DFT results

PBEsol on r²SCAN+rVV10 geometries run on isolated slab of 10 cation layers cut parallel to the (010) plane of β-Ga2O3 (space group C2/m), indexed on a 12.2 × 3.0 × 5.8 Å cell, with 2 H2O taken up on each face per 69 Å² cell (remark: not checked against measurements) finished: energy relative to the bulk β (C2/m) phase and free H2O at 0 K = 125.0 meV per cation